Simulation summary

Q: What does LDA give for AlGa$_4$InS$_3$Se$_3$ in Cm?
A: The mixing enthalpy with respect to Cm In$_2$Ga$_4$Se$_3$S$_3$ and Cm Al$_2$Ga$_4$Se$_3$S$_3$ is 2.570 meV atom⁻¹.